Calculated properties

Calculations on a free-standing (-101) film of 8 cation layers cut from monoclinic (P21/c) HfO2 (with 1 × (O replaced by NH) on each face per 35 Å² cell) with r²SCAN on r²SCAN+rVV10 geometries (remark: not checked against measurements) yield a surface energy γ (mean of both faces, relative to the crystal and free NH3 and H2O at 0 K) of 2.06 J/m^2, an energy with respect to the bulk monoclinic (P21/c) phase and isolated NH3 and H2O molecules at 0 K of 558.0 meV per cation and an E_sub per O replaced by NH (referenced to the clean slab, NH3 consumed, H2O formed, negative if favored) of 0.966 eV. With LDA on r²SCAN+rVV10 geometries, we obtain for a free-standing (001) film of 6 cation layers cut from polar orthorhombic (Pca21) ZrO2 (polar axis c, with 4 H2O taken up on each face and 1 × (H⁺ taken off on the positive face and H⁺ added on the negative face) per 27 Å² cell) (remark: not checked against measurements) a surface energy γ (mean of both faces, relative to the crystal and free H2O at 0 K) of -1.76 J/m^2, an E_form from bulk monoclinic P21/c and free molecular H2O at 0 K of -447.8 meV per cation and a parent-crystal ΔE vs. bulk monoclinic (P21/c) of 40.1 meV per cation.